According to r2SCAN on r2SCAN+rVV10 geometries, a surface Co atom (bonded to 9 Co, and to 2 F of the adsorbate; 0.1 Å above the adsorbate-free surface's top heavy atom) beside reacted XeF2 (split into Xe (with no bond to the surface) and 2 × F (on Co)) on bare Co(0001) (coverage 1.19 per nm²) (remark: other products may be lower) has a ground-state Bader charge of Co of 0.36 e, a Bader charge on Co in the core-hole state, including the charge of the hole of 0.20 e, a ground-state μ_spin(Co) of 2.03 μB and a m_spin at the Co site (core hole present) of 0.68 μB.
At the optB88-vdW//rev-vdW-DF2 level, CoCl adsorbed on (100)-oriented CoSi with Co/Si termination after predeposition of 15.4 Si atoms/nm² (in-plane cell area 1.17 nm²) (remark: the same calculation in rev-vdW-DF2 missed its lab check on clean surfaces) shows a formation energy (reference species: Co(s), HCl(g), H2(g)) of -1.33 eV and an adsorption energy penalty vs. the clean surface (positive = weaker binding) of -0.41 eV.
At the LAK on r2SCAN geometries level, an O atom (of a hydroxyl; neighbours Zn at 2.03 Å (which has 4 O), In at 2.14 Å (6 O), In at 2.44 Å (6 O); H at 0.973 Å; 0.97 Å from the defect) at interstitial H (charge +1; as a hydroxyl; nearest metals Zn at 2.4 Å, In at 2.6 Å, In at 2.6 Å, Ga at 2.9 Å and Ga at 3.0 Å) in amorphous InGaZnO_x (In/Ga/Zn molar ratio 1/2/1) (remark: such values missed their lab check; a learned potential made the glass) shows a ¹⁷O NMR quadrupolar coupling parameter C_Q of -6.49 MHz and a ηQ of 0.67.
At the ωB97M-V/C-PCM//B3LYP-D4 level, the aqueous cleavage of the Si-N bond of Si(NH2)3-NHSi(NH2)3 (a cluster model of silicon nitride) by water (3 further explicit waters, in pure water, associative path) (remark: this method missed its lab check) shows a Gibbs energy ΔG of the post-reactive complex relative to the reactants at infinite separation (25 °C) of -34.4 kJ/mol.
At the one-shot HSE06 on r2SCAN+rVV10 orbitals and geometries level, a free-standing (011) film of 8 cation layers cut from polar orthorhombic (Pca21) Hf0.5Zr0.5O2 (polar axis c, Hf and Zr in alternate planes, at +3% biaxial strain, bare, faces named by its polarization as cut) (remark: not checked against measurements; the film left that phase as it relaxed, and what it became depends on the search; the k-mesh can miss a band edge) shows an ionization energy (IE) of the surface toward which the polarization points of 7.06 eV, an ionisation energy at the polarisation's negative face of 7.07 eV, an electron affinity E_vac − EC on the side with positive bound polarization charge of 1.55 eV, an E_vac − E_CBM at the negative polar face of 1.56 eV and a computed E_gap (counting any surface states) of 5.51 eV.
According to PBEsol ΔSCF on r2SCAN+rVV10 geometries, an N atom (in C5H9N2, which has no bond to the surface; bonded to 3 C; one of 2 alike) of reacted 1,3-dimethylimidazol-2-ylidene (turned into C5H9N2 (with H from the slab, with no bond to the surface)) on 4H-SiC(0001), with one OH on each top Si atom (coverage 1.02 per nm²) (remark: an idealized termination; other products may be lower; less sure, as electrons probably drifted into a level that the hole pulls down) has a N 1s core-level binding energy (CLBE, from the surface's pre-adsorption vacuum level, aligned to one measured peak) of 407.58 eV.
At the DFT-LDA level, Sc-doped wurtzite GaN with Sc on 41.7% of cation sites ((0001)-oriented film at 0% biaxial strain, single Ga28Sc20N48 special quasirandom structure) (remark: not checked against measurements) shows a thickness coupling coefficient kt² of 15.3 %.
At the scalar-relativistic r2SCAN level, an isolated pair of neutral Pd and Re atoms (lowest electronic state found, head-on collision, by centre-of-mass energy) (remark: not checked against measurements; lacks spin-orbit coupling, which matters here) shows a minimum interatomic separation R_min in a collision at 1 eV of 1.861 angstrom, a minimum interatomic separation R_min in a collision at 3 eV of 1.784 angstrom, a minimum interatomic separation R_min in a collision at 10 eV of 1.629 angstrom, a minimum interatomic separation R_min in a collision at 30 eV of 1.423 angstrom and a minimum interatomic separation R_min in a collision at 100 eV of 1.180 angstrom.
At the r2SCAN+rVV10 level, pseudomorphic Os/θ-TaN(0001) with a clean, Ta-terminated substrate shows a biaxial misfit strain relative to the film's own hcp (0001) plane (tensile positive) of 7.3 %.
According to r2SCAN meta-GGA, a Zn atom (bonded to 5 O; 3.11 Å from the defect) at interstitial H (charge -1; as H on metal; nearest metals In at 1.9 Å, In at 2.0 Å, Ga at 2.7 Å, Ga at 2.8 Å and Zn at 3.0 Å) in amorphous InGaZnO4 (cooled at 3 K/ps) (remark: such values missed their lab check; a learned potential made the glass; usually not the lowest form at this charge; the sign means little, as η is near 1) has a ⁶⁷Zn quadrupole coupling C_Q (eQV_zz/h) of 19.0 MHz and a ηQ of 1.
According to transition-state theory on RPBE with rev-vdW-DF2's prefactor, one cobalt atom adsorbed on the bare (001) face of β-phase Mo2N (remark: the same calculation in r2SCAN+rVV10 missed its lab check on barriers) has an adatom hop rate per path along the easy diffusion direction at 25 °C of 0.12 s⁻¹, an adatom hop rate per path along the easy diffusion direction at 100 °C of 58 s⁻¹, an adatom hop rate per path along the easy diffusion direction at 250 °C of 69000 s⁻¹ and an adatom hop rate per path along the easy diffusion direction at 400 °C of 3.5e+06 s⁻¹.
At the r2SCAN+rVV10 level, vacancy-compensated Sr-doped Pca2₁ Hf0.5Zr0.5O2, Sr on 3.12% of cation sites and vacancies on 1.56% of O sites (Zr16Hf15SrO63 SQS (one configuration), (001) film, in-plane strain -3% biaxial, single domain, long axis labelled 1, polarization axis labelled 3 with its sense taken from the fluorite parent) (remark: functionals disagree widely) shows a piezoelectric tensor component e33 at fixed internal coordinates of 0.65 C m⁻² and an e33 (internal-strain contribution) of -1.33 C m⁻².